Calculated properties

| Compound | Symmetry | Method | Heat of formation [eV/atom] |
|---|---|---|---|
| YPdZnIn | #216 | DFT (r2SCAN) | -0.6 |